Calculated properties

crystal  space group  system  method  remark  highest Γ-point phonon frequency [cm⁻¹]
Na₂Ge₄O₉  Pca2₁, No. 29  -  r²SCAN  without LO-TO splitting  896
Ir₅Co₂SiGe₃  P3m1, No. 156  -  MACE-MPA-0 (machine-learned potential)  without LO-TO splitting  376
YBa2Au3O6  P4/mmm  -  MACE-MPA-0 (machine-learned potential)  without LO-TO splitting  574
Pb3HgSe2Te2  Amm2  -  PET-OMat-S (machine-learned potential)  without LO-TO splitting  145
Co₂NiAgAl₄  Pmm2, No. 25  -  GGA-PBEsol  without LO-TO splitting  383
CsMgAlP2  C2/m  -  GGA-PBEsol  without LO-TO splitting  420
CaTaNbCo₃  I4/mmm, No. 139  -  PET-OMat-S (machine-learned potential)  without LO-TO splitting  240
MnCoNi₂Al₄  P4/mmm, No. 123  -  MACE-MPA-0 (machine-learned potential)  without LO-TO splitting  345
Cd₂Zn₂SeTe₃  P-4m2, No. 115  -  MACE-MPA-0 (machine-learned potential)  without LO-TO splitting  190
C₁₈H₁₀Cl₂N₂O₄  P2₁/c, No. 14  -  PET-OMAD-S+D3(BJ) (machine-learned potential)  without LO-TO splitting  3122
Nb3CrAl2Si2  P3m1  -  GGA-PBEsol  without LO-TO splitting  455
c-Na₃SbS₄  -  -  GGA-PBEsol  without LO-TO splitting  369
Bi₂RuAlO₆  R-3m, No. 166  -  MACE-MPA-0 (machine-learned potential)  without LO-TO splitting  640
LaNiO₆Br  P312, No. 149  -  CHGNet 0.3.0 (machine-learned potential)  not the ground state; without LO-TO splitting  654
Sc₃CuGa₃Ge₂  P-62m, No. 189  -  MACE-MPA-0 (machine-learned potential)  without LO-TO splitting  232
Ba2BiI  R-3m  -  PET-OMAD-S (machine-learned potential)  without LO-TO splitting  95
UNi₄Al  F-43m, No. 216  +2% biaxial strain in the (001) plane  GGA-PBEsol  without LO-TO splitting  371
K3AsS4  I-43m  -  PET-MAD-S 1.6 (machine-learned potential)  without LO-TO splitting  373
BaAgAl₆  P4/mmm, No. 123  -  PET-OMAD-S (machine-learned potential)  without LO-TO splitting  364
HfTaAg  P4/nmm, No. 129  -  HSE  without LO-TO splitting  174
Cs2YScTe4  P-3m1  -  GGA-PBEsol  without LO-TO splitting  224
VW₃C₂N₂  P3m1, No. 156  -  PET-OMat-S (machine-learned potential)  without LO-TO splitting  713
Sc₂MnGa  P4/mmm, No. 123  -  GGA-PBEsol  without LO-TO splitting  248
C₁₄H₂₆PdO₆  P-1, No. 2  -  rVV10  without LO-TO splitting  3435
SrLaZn₂Si₂  Pmma, No. 51  -  SevenNet-l3i5 (machine-learned potential)  without LO-TO splitting  280
Al₂Mo₅  R-3m, No. 166  -  EAM (force field)  without LO-TO splitting  276
WRh₂  I4/mmm, No. 139  -  GGA-PBEsol  without LO-TO splitting  231
NbCo3Si5  I-4m2  -  PET-OMat-S (machine-learned potential)  without LO-TO splitting  380
TiCo₅  Cm, No. 8  -  GGA-PBEsol  without LO-TO splitting  293
SnGe₂O₆  P-31m, No. 162  -  rigid-ion Morse (force field)  without LO-TO splitting  884
Pb₄CdSe₅  I4/mmm, No. 139  -  MACE-MPA-0 (machine-learned potential)  without LO-TO splitting  179
Al₂SeS  P-3m1, No. 164  -  rev-vdW-DF2  without LO-TO splitting  467